Simulation summary

MgCdZn2S4 (P3m1), +1.5% uniaxial strain along [0001]
functional: DFT (PBEsol)
lowest optical phonon at the zone centre (negative if imaginary): 42.66 cm⁻¹
mean electronic relative permittivity: 5.636

Ru4Rh2CoIrAl8 (Cmmm)
functional: SevenNet-l3i5 (machine-learned potential)
lowest optical phonon at the zone centre (negative if imaginary): 86.33 cm⁻¹

Al2AsSb (R3m)
functional: r2SCAN meta-GGA
lowest optical phonon at the zone centre (negative if imaginary): 65.59 cm⁻¹

B20 CoSi (P213), -4.5% biaxial strain in the (001) plane, other dimensions held
functional: DFT (PBEsol)
lowest optical phonon at the zone centre (negative if imaginary): 228.1 cm⁻¹

TiWCo6 (P4/mmm)
functional: MACE-MPA-0 (machine-learned potential)
lowest optical phonon at the zone centre (negative if imaginary): 136.3 cm⁻¹

CdZnTe2 (P3m1), -2.4% biaxial strain in the (0001) plane
functional: PBEsol+U
lowest optical phonon at the zone centre (negative if imaginary): 31.55 cm⁻¹

WMoO$_6$ (P4/mmm, tetragonal)
functional: CHGNet 0.3.0 (machine-learned potential)
lowest optical phonon at the zone centre (negative if imaginary): -196.1 cm⁻¹

In$_2$HfZrSi$_2$ (P-3m1, trigonal)
functional: SevenNet-l3i5 (machine-learned potential)
lowest optical phonon at the zone centre (negative if imaginary): -77.76 cm⁻¹

KNaGe$_7$ (P3m1, trigonal)
functional: PET-OMat-S (machine-learned potential)
lowest optical phonon at the zone centre (negative if imaginary): 39.85 cm⁻¹

SnSi7 (Pm), +1.5% biaxial strain in the (100) plane, other dimensions held
functional: GFN1-xTB (tight binding)
lowest optical phonon at the zone centre (negative if imaginary): 51.06 cm⁻¹

zircon-type ScAsO$_4$ (I4$_1$/amd, tetragonal)
functional: DFT (PBEsol)
lowest optical phonon at the zone centre (negative if imaginary): 82.70 cm⁻¹
mean electronic relative permittivity: 4.241
long-wavelength refractive index (mean over directions): 2.059
birefringence (extraordinary less ordinary index): 0.179

Zr2Nb3N5 (P-6m2)
functional: PET-OMat-S (machine-learned potential)
lowest optical phonon at the zone centre (negative if imaginary): 94.40 cm⁻¹

Mg2Pb (Fm-3m), +3% uniaxial strain along [001]
functional: EAM (force field)
lowest optical phonon at the zone centre (negative if imaginary): 152.8 cm⁻¹

cubic SrSnO3 (Pm-3m)
functional: DFT (PBEsol)
lowest optical phonon at the zone centre (negative if imaginary): 59.49 cm⁻¹
mean electronic relative permittivity: 4.304
long-wavelength refractive index (mean over directions): 2.075
birefringence (extraordinary less ordinary index): 0.000

ZrPtSi (Pnma, orthorhombic), +3.6% shear strain between [001] and [010]
functional: DFT (PBE)
lowest optical phonon at the zone centre (negative if imaginary): 71.32 cm⁻¹

Cd$_2$HgS$_2$Se (P3m1, trigonal)
functional: SevenNet-l3i5 (machine-learned potential)
lowest optical phonon at the zone centre (negative if imaginary): 26.34 cm⁻¹

TaSnTe$_4$ (P2/m, monoclinic)
functional: rev-vdW-DF2
lowest optical phonon at the zone centre (negative if imaginary): 24.21 cm⁻¹

SnSiGe$_2$ (P-4m2, tetragonal), -2% uniaxial strain along [100]
functional: PET-MAD-S 1.6 (machine-learned potential)
lowest optical phonon at the zone centre (negative if imaginary): 74.44 cm⁻¹

CrSi2 (P6422), +2.4% uniaxial strain along [0001], other dimensions held
functional: DFT (PBEsol)
lowest optical phonon at the zone centre (negative if imaginary): 202.6 cm⁻¹

α-GeTe (R3m), +1.6% biaxial strain in the (11-20) plane
functional: DFT (PBEsol)
lowest optical phonon at the zone centre (negative if imaginary): 78.58 cm⁻¹

PbSc$_2$ZrO$_6$ (P2$_1$/c, monoclinic)
functional: MACE-MPA-0 (machine-learned potential)
lowest optical phonon at the zone centre (negative if imaginary): -88.85 cm⁻¹

Li$_2$Pt (P6/mmm, hexagonal)
functional: PET-MAD-S 1.6 (machine-learned potential)
lowest optical phonon at the zone centre (negative if imaginary): -78.37 cm⁻¹

IrNi$_3$Si$_4$ (R3, rhombohedral)
functional: MACE-MPA-0 (machine-learned potential)
lowest optical phonon at the zone centre (negative if imaginary): 102.0 cm⁻¹

HgTe (P3$_2$21, trigonal), -0.5% biaxial strain in the (0001) plane
functional: r2SCAN meta-GGA
lowest optical phonon at the zone centre (negative if imaginary): 20.48 cm⁻¹